Simulation summary

According to r²SCAN, BaCaMg2Pd [P4/mmm, tetragonal] has an interband ε2 (3 eV) of 7.6 and an interband ε2 (5 eV) of 3.5.
At the r²SCAN level, LaZn3Ge [Cmcm, orthorhombic] shows a colour CIELAB (L*) of 78, a colour CIELAB (a*) of 0.00, a colour CIELAB (b*) of -1 and a colour CIELAB (C*) of 1.
According to r²SCAN, Fr2AmO4 [I4/mmm] has a largest spin moment within a sphere of 2.89 μB.
At the r2SCAN+U level, GdVO3 [Pc, monoclinic] shows a hole mass (at 4° from a) of 1.8 m_e, a hole mass (at 4° from the normal to the ab plane) of 4.4 m_e and a hole mass (along b) of 15 m_e.
According to r2SCAN+U, BaPr2NiO5 [Immm, orthorhombic] has a field gradient Vzz (Ba) of 9.94 ×10²¹ V/m², a field gradient's asymmetry (Ba) of 0.83, a quadrupole coupling size (Ba) of 56.7 MHz, a highest NQR line (Ba) of 31.5 MHz, a field gradient Vzz (Ni) of -11.8 ×10²¹ V/m² and a field gradient's asymmetry (Ni) of 0.06.
According to r²SCAN, Ta2NbAu2 [I4/mmm] has a states at the Fermi level of 0.63 per eV per atom.
According to r2SCAN+U, Rb2NaWF6 [Fm-3m, cubic] has a site moments (W) of 1.50 μB and a site moments (F) of 0.04 μB.
At the r²SCAN level, ordered Rb0.5K0.5O3 [C2/m, monoclinic] shows an electron mass (along b) of 4.6 m_e and an electron mass (along c) of 6.1 m_e.